First-principles data

Formula; System; Functional; Remark; Classical thermal barrier for electron capture from the 1D configuration-coordinate model, starting charge state 0 [eV]; Nonradiative electron capture barrier in the Marcus approximation, charge state 0 before capture [eV]
m-HfO2; C_i, net spin moment: 0 μB for charge 0, 1 μB for charge -1, metastable defect configuration for charge 0; DD-r2SCAN; "a lower electronic state was found; one charge is never the lowest (negative U); such barriers missed their lab check, and real ones can be far lower"; 0.19; 0.14